Computed values

Au2Pt7 (0001) surface (space group No. 162), 20.6 Å thick film by DFT-r2SCAN -> average nearest-neighbour interatomic distance 2.784 Å, film thickness (nucleus to nucleus) 18.55 Å, minimum nearest-neighbour distance 2.740 Å